Simulation summary

compound	symmetry	case	functional	remark	volume [Å^3/atom]
TaMo3Se7Te	P3m1	at 4.5 GPa	LDA	-	18.8
C4Cr2SiZr	P3m1	-	HSE06	-	11.4
Pt3Rh	P-6m2	-	PET-OMat-S (machine-learned potential)	-	15.3
ZrPt2S2Te4	P3m1	-	optPBE-vdW	-	25.5
Co2P2Zr	P-3m1	-	MACE-MPA-0 (machine-learned potential)	-	14.1
CaCdS4Zn2	Amm2	-	PET-MAD-S 1.6 (machine-learned potential)	-	23.5
AlMoTi2	P4/mmm	-	LDA	-	15.2
Ga4AlAs5	R3m	-	PBEsol	-	22.7
CGaMn4	I422	-	LDA	not the ground state; doubtful	9.8
BKNa2P2	I4/mmm	-	PBEsol	-	25.4
Al4MgSr	P6/mmm	+2% uniaxial strain along [11-20]	HSE06	-	22.5
ordered Hg0.25Zn0.75S0.75Te0.25	R3m	-0.8% uniaxial strain along [1-100]	Stillinger-Weber (force field)	-	22.9